1. MgCdZn2S4 (R3m), In_Zn (site 1 of 2), 1 in 8: PBE+D3(BJ) (remark: doubtful: it includes the strain energy of another functional's geometry) substitution energy 1.44 eV
2. WMo3SSe7 (P3m1), neutral W-on-Se antisite (site 5 of 7), 36-atom cell, from the pure elements: rev-vdW-DF2 formation energy 5.49 eV